Q: What does r²SCAN with HSE06 band edges give for titanium digermanide/Cd2SeTe(001) (remark: this method failed a lab check: a barrier's change between two contacts on one III–V crystal; this method failed a lab check: a barrier's change between two nitrides or other such compounds on Si or Ge)?
A: The Schottky barrier height for electrons is -0.06 eV and the Schottky barrier height for holes is 1.16 eV.

Q: What does r²SCAN+rVV10 with HSE06 band edges give for cubic ScPd3(111)/orthorhombic BaPdS2(110) (remark: this method failed a lab check: a barrier's change between two metals on one substrate)?
A: The Schottky barrier height for electrons is -0.06 eV and the Schottky barrier height for holes is 1.26 eV.

Task: estimate the r²SCAN with HSE06 band edges result for YNi3/germanium(111) (remark: this method failed its lab check).
Answer: Schottky barrier height for electrons 0.31 eV and Schottky barrier height for holes 0.35 eV

Q: What does r²SCAN+rVV10 with HSE06 band edges give for nickel(100)/hafnium diselenide monolayer (remark: this method failed a lab check: a barrier's change between two contacts, against spectra)?
A: The Schottky barrier height for electrons is 0.236 eV and the Schottky barrier height for holes is 0.90 eV.